Q: What does PBEsol+D3(BJ) give for monoclinic ordered BiSbSe1.5Te1.5 (space group Pm) (remark: doubtful: the gap is so narrow that the bands may be inverted)?
A: The hole effective mass (harmonic mean over directions) is 0.142 m₀.

Task: estimate the mBJ result for tetragonal Hf2PbSiO8 (space group I-4m2).
Answer: hole effective mass (harmonic mean over directions) 1.605 m₀

Task: estimate the DFT-r2SCAN result for monoclinic MgZn5S2Se3Te (space group Pm).
Answer: hole effective mass (harmonic mean over directions) 0.376 m₀ and ΔE_mix vs. Pm Zn6S2Se3Te and Pm Mg6S2Se3Te 16.61 meV atom⁻¹

Task: estimate the DFT-PBEsol result for rhombohedral InAlS3 (space group R32).
Answer: hole effective mass (harmonic mean over directions) 0.650 m₀